{"compound": "amorphous SiO2 with 4.1 OH per nm²", "system": "reaction O-H* + RuO4 → O-RuO3(OH)* at a full inhibitor layer of butylphosphonic acid (bound by BuPO3H2 + OH* → PC4H10O3* + H2O; 3.4 per nm²), 1.45 nm² cell", "method": "optB88-vdW//r2SCAN+rVV10", "remark": "not checked against measurements; one patch of a glass that a learned potential made; the slab has a lower form", "apparent barrier (transition state vs. separated reactants) [eV]": 1.37, "E_TS − E_IS, with the adsorbed state as initial state (IS) [eV]": 2.11, "transition-state energy difference between the inhibited and uninhibited surfaces (inhibited − uninhibited, each at its best site) [eV]": 0.83, "E(adsorbed products) − E(separated reactants) [eV]": 1.38}
{"compound": "aqueous-phase F⁻ attack that cleaves the Si–N bond of the SiN_x model cluster Si(NH2)2(OH)-NH2", "system": "associative pathway, 3 additional explicit waters, etchant concentration 1 mol/L", "method": "ωB97M-V/SMD//B3LYP-D4", "remark": "this method missed its lab check", "electronic energy change from the isolated reactants to the product complex [kJ mol⁻¹]": -68.6}
{"compound": "gaseous B(CF3)⁺", "system": "doublet, cation of: (trifluoromethyl)boron", "method": "ωB97X-D3(BJ)", "zero point energy (ZPE) [eV]": 0.397, "lowest harmonic vibrational frequency [cm^-1]": 228, "maximum harmonic wavenumber ν̃_max [cm^-1]": 1302}
{"compound": "AlCl3 adsorbed on fluorinated β-Ga2O3(010) with 2.9 terminal and 8.7 bridging F per nm²", "system": "adsorbed without dissociation, 0.73/nm²", "method": "HSE06-D3//r2SCAN+rVV10", "remark": "not checked against measurements; counts from the monomer, though the vapour can be largely dimers; the surface is metastable, as it has a lower form", "E_slab+ads − E_slab − E_ads,free [eV]": -2.47}
{"compound": "3C-SiC", "space_group": "F-43m", "system": "Pb(C) defect", "method": "HSE06 hybrid DFT", "d_NN(Pb–Si) at q = 0 [Å]": 2.29, "distance of the Pb atom from the lattice site, charge 0 [Å]": 0.00}
{"compound": "free pair of neutral calcium and lutetium atoms", "system": "for the lowest-energy unrestricted determinant found", "method": "scalar-relativistic r2SCAN", "remark": "spin-contaminated, so the true ground state's may differ", "excess of α over β electrons at an interatomic distance of 2.8 Å": 1}
{"compound": "clean (110) facet of Mo", "system": "reaction [C6H5N]H* + MoO2Br2 → [C6H5N]MoO2Br* + HBr at a full inhibitor layer of aniline (bound by aniline → C6H6N* + ½ H2; 2.6 per nm²), in-plane cell area 1.54 nm², pressure of the gas 10 Pa", "method": "transition-state theory on r2SCAN+rVV10", "remark": "not checked against measurements; with estimated vibrations", "log10 of the net turnover frequency in s⁻¹ at 250 °C, neglecting competing reactions": -6.7, "log10 of the net turnover frequency in s⁻¹ at 400 °C, neglecting competing reactions": -5.5, "log10 of the net turnover frequency in s⁻¹ at 550 °C, neglecting competing reactions": -4.7}
{"compound": "first transition state in the aqueous cleavage of the Zn-O bond of Zn(OH)(H2O)2-OGa(OH)2(H2O) (a cluster model of an oxide of In, Ga, Zn or Sn, such as IGZO or ITO) by H3PO4", "system": "3 further explicit waters, etchant at 1 mol/L, a path on which the metal first binds the new group; at this point: Zn-O forms", "method": "ωB97M-V/SMD//B3LYP-D4", "bond order (Wiberg) of the Zn–O linkage to the departing fragment": 0.16, "q_IAO(central Zn) [e]": 1.57, "partial charge on the leaving oxygen from intrinsic atomic orbital analysis [e]": -0.98}